Computed values

Ru substituting for Al at the Σ3 (112)[1-10] symmetric tilt grain boundary in CsCl-type RuAl, substituting for Al 1.4 Å from the boundary plane, one antisite atom per 0.87 nm² | r2SCAN (remark: not checked against measurements; the host has moments that may be an artifact) | E_seg relative to a substitutional site in bulk RuAl (negative if bound) -0.12 eV
Ru in place of Al at the RuAl(110) / TiN(111) (N-terminated) coincidence interface, substituting on the most compressed Al site, one antisite atom per 1.64 nm², matched at 13:21 surface cells, rotated by 11.3°, TiN strained by 1.7% and -1.2% | r2SCAN (remark: not checked against measurements; an idealized interface, with no sites tried inside the TiN) | E_seg relative to a substitutional site in bulk RuAl (negative if bound) 0.33 eV